crystal  symmetry  system  method  remark  result
rhombohedral Ba$_{2}$Rh$_{2}$Zn  R$\bar{3}$m, #166  under biaxial strain of -2.4% in the (0001) plane, other dimensions fixed  TASK  doubtful  density of states within about 0.2 eV of the Fermi level 0.572 states/eV per atom
cubic NbIrSi  F$\bar{4}$3m, #216  -  DFT-HSE06  -  lowest optical phonon at the zone centre (negative if imaginary) 236.8 cm⁻¹
MnTe2  P-3m1  on the lattice of VTe2  PBEsol+DMFT  -  largest lasting moment of a d shell in the paramagnet 3.172 μB; largest instantaneous moment of a d shell 3.397 μB
RbKAu2Se2  P-3m1  -  optPBE-vdW  -  shear modulus (Hill average) 13.34 GPa; Young's modulus (Hill average) 35.22 GPa; elastic constant C11 72.99 GPa; elastic constant C12 51.76 GPa; elastic constant C13 12.80 GPa; elastic constant C33 35.02 GPa
InGa3PSb2As  Pmm2  -1% uniaxial strain along [001]  DFT-r2SCAN  -  calculated smallest direct gap 0.200 eV
Cd4SSeTe2  Pmm2  -  r2SCAN+rVV10  -  density of states within about 0.2 eV of the Fermi level 0.229 states/eV per atom
monoclinic Ba$_{2}$LaTaO$_{6}$  C2/m, #12  -  HSE06+BSE  doubtful  binding energy of the lowest direct exciton 0.772 eV; refractive index at 589 nm with excitons 2.126
rhombohedral MgPtO$_{3}$  R3c, #161  -  DFT-PBEsol  -  hole mass (harmonic mean over directions) 1.656 m_e; shear modulus (Hill average) 88.39 GPa; Young's modulus (Hill average) 230.5 GPa; elastic constant C11 306.9 GPa; elastic constant C12 141.6 GPa; elastic constant C13 155.6 GPa
tetragonal VNO$_{5}$  P4/nmm, #129  -  PET-OMat-S+D3(BJ) (machine-learned potential)  -  shear modulus (Hill average) 37.61 GPa; Young's modulus (Hill average) 97.22 GPa; elastic constant C11 255.3 GPa; elastic constant C12 147.6 GPa; elastic constant C13 24.65 GPa; elastic constant C33 53.85 GPa
wurtzite-stannite Ag$_{2}$ZnSiS$_{4}$  -  -1% (001) biaxial strain  PBEsol+D3  -  energy relative to the unstrained cell 1.319 meV/atom; mean in-plane stress, positive in tension -1.137 GPa
Sn2SiS2Se4  P3m1  -  r2SCAN+D3(BJ)  -  calculated smallest direct gap 0.948 eV
rhombohedral CdZn$_{3}$S$_{4}$  R3m, #160  P = 3 GPa  DFT-r2SCAN  without LO-TO splitting  top optical phonon 362 cm-1
tetragonal TiSi$_{5}$Mo$_{2}$Ru$_{4}$  I4/mmm, #139  -  DFT-PBEsol  -  bulk modulus 258 GPa
Cs2CdZnF6  Fm-3m  -  CAM-B3LYP  -  bulk modulus 70 GPa
orthorhombic Hg$_{3}$ZnTe$_{4}$  Amm2, #38  P = 2 GPa  SOGGA11  -  lowest optical phonon at the zone centre (negative if imaginary) 17.95 cm⁻¹
trigonal NiCuPb$_{2}$  P$\bar{3}$m1, #164  -  DFT-PBEsol  without LO-TO splitting  top optical phonon 203 cm-1